We ran DFT (r2SCAN) on BiCo₂O₆ (space group #162) and found that its calculated electronic band gap is 0.00 eV.
We ran rVV10 on C₁₈H₁₄O₂Se₂ (space group #2) (at 1 gigapascals) and found that its calculated electronic band gap is 0.50 eV.
When CoPd₂ (space group #139) is calculated with DFT (r2SCAN), the calculated electronic band gap is 0.00 eV.
When As₄HfPd₄Zr₂ (space group #6) is calculated with hybrid DFT (HSE06), the calculated electronic band gap is 0.00 eV.